Simulation summary

## PtSn3Zr2Se6Te6 (space group Cm)
PET-OMAD-S (machine-learned potential) results
remark: doubtful: it includes the strain energy of another functional's geometry
ΔH_mix relative to ZrPt2Se3Te3 (P3m1) and ZrSn2Se3Te3 (P3m1): -10.50 meV/atom